First-principles data

Q: What does SG4 give for Mg3RbCs2H9 [R-3m] (uniaxial strain ∥ [11-20]: -3%)?
A: The strain energy per atom is 2.342 meV per atom and the applied uniaxial stress (σ > 0 for tension) is -1.534 GPa.

Task: estimate the PET-OMat-S (machine-learned potential) result for ordered Sc0.75Al0.25N [Cmmm] (-1% isotropic strain within the (001) plane).
Answer: strain energy per atom 3.175 meV per atom and ⟨σ_∥⟩ (tension positive) -4.733 GPa

Task: estimate the PET-MAD-S 1.6 (machine-learned potential) result for Al3GaZn2O8 [R-3m] (-1.2% isotropic strain within the (0001) plane).
Answer: strain energy per atom 3.583 meV per atom and ⟨σ_∥⟩ (tension positive) -5.040 GPa

Task: estimate the CHGNet 0.3.0 (machine-learned potential) result for Fe2Si [P-3m1] (+1.5% shear strain between [0001] and [11-20]).
Answer: strain energy per atom 0.191 meV per atom and stress in shear 0.385 GPa

Q: What does DFT (r2SCAN) give for B3N2As [I-4m2] (-3.6% uniaxial strain along [001], other dimensions held)?
A: The strain energy per atom is 18.80 meV per atom and the applied uniaxial stress (σ > 0 for tension) is -20.23 GPa.

Task: estimate the MACE-MPA-0 (machine-learned potential) result for GaHfCo2 [P4/mmm] (+3% isotropic strain within the (001) plane).
Answer: strain energy per atom 13.24 meV per atom and ⟨σ_∥⟩ (tension positive) 5.021 GPa

Task: estimate the vdW-DF2 result for InAlGa2As3Sb [Cm] (+1% isotropic strain within the (100) plane).
Answer: strain energy per atom 1.686 meV per atom and ⟨σ_∥⟩ (tension positive) 0.953 GPa

Q: What does r²SCAN+SOC give for Bi2Se3 [P21/m] (-4.5% biaxial strain in the (100) plane, other dimensions held)?
A: The strain energy per atom is 31.85 meV per atom and the ⟨σ_∥⟩ (tension positive) is -3.918 GPa.

Task: estimate the DFT-PBEsol result for In2ZnSe4 [P-42m] (-2% isotropic strain within the (001) plane).
Answer: strain energy per atom 3.510 meV per atom and ⟨σ_∥⟩ (tension positive) -1.092 GPa

Q: What does rev-vdW-DF2 give for BiSb3STe5 [Pm] (uniaxial strain ∥ [001]: -1.2%)?
A: The strain energy per atom is 0.417 meV per atom and the applied uniaxial stress (σ > 0 for tension) is -0.353 GPa.

Task: estimate the DFT (LDA) result for CdAg2GeSe2Te2 [C2] (uniaxial strain ∥ [010]: +1%).
Answer: strain energy per atom 0.226 meV per atom and applied uniaxial stress (σ > 0 for tension) 0.250 GPa

Task: estimate the DFT (r2SCAN) result for stannite HgCu2SiTe4 [I-42m] (+3% isotropic strain within the (110) plane).
Answer: strain energy per atom 14.93 meV per atom and ⟨σ_∥⟩ (tension positive) 2.748 GPa